Simulation summary

Formula  System  Theory  Remark  ω_max of H (harmonic) [cm⁻¹]  Bader charge of H [e]
an O vacancy holding one H in amorphous InGaZnO4 (cooled at 3 K/ps)  charge -1, with H bonded to Ga at 1.53 Å, and 2.53 Å from the nearest O  r2SCAN  a learned potential made the glass; this method's wavenumbers just missed their lab check  2068  -0.46